Simulation summary

## AlGeTe in R-3m
r²SCAN+D4 results
density-of-states mass of the electrons: 0.13 mₑ
electrons' least distance to the next band, among the states near their edge: 1.16 eV
electron mass in the lightest direction: 0.07 mₑ
electron mass in the heaviest direction: 0.63 mₑ
electrons' distance to the next band at their edge: 1.21 eV
density-of-states mass of the holes: 0.57 mₑ